Computed values

clean α-quartz SiO2(0001) with its dangling bonds closed by Si-O-Si linkages, reaction ZrCl4 → ZrCl3* + Cl* (dissociative adsorption), 1.44 nm² cell | rev-vdW-DF2//r2SCAN+rVV10 (remark: not checked against measurements) | energy of adsorption of the unreacted species (exothermic taken as negative) -0.37 eV | reaction energy referenced to the separated reactants, for the most favourable site found 2.99 eV